Simulation summary

monoclinic HfO2, (Ca_Hf–F_i) defect complex, total magnetization (μB): 0 for q = -1, 1 for q = -2 by HISS (remark: the same atoms are lower as another defect; it has rearranged away from the named sites; one charge is never the lowest (negative U)) → mass-weighted displacement ΔQ between the charge states (-1/-2) 4.24 amu^½ Å, largest displacement of an atom between the charge states (-1/-2) 0.55 Å
4H-SiC (space group P6_3mc), (S_C–V_Si) defect complex, hexagonal C site plus cubic (k) Si site, M(q = -1) = 1 μ_B, M(q = -2) = 0 μ_B by HISS → mass-weighted displacement ΔQ between the charge states (-1/-2) 0.82 amu^½ Å, largest displacement of an atom between the charge states (-1/-2) 0.08 Å
baddeleyite (ZrO2), point defect Fe_Zr, total magnetization (μB): 6 for q = +2, 5 for q = +1 by HISS → mass-weighted displacement ΔQ between the charge states (+2/+1) 2.58 amu^½ Å, largest displacement of an atom between the charge states (+2/+1) 0.14 Å
Ga_As near the Al2O3/In0.5Ga0.5As(110) interface, distance into In0.5Ga0.5As from interface 1 of 3.1 Å, interface 1 being the upper (110) face of In0.5Ga0.5As against Al2O3, neighbours 2 Ga + 2 In by HSE06 (remark: one site in one model; one charge is only metastable; this method missed its lab check; includes rebonding) → mass-weighted displacement ΔQ between the charge states (0/-2) 17.8 amu^½ Å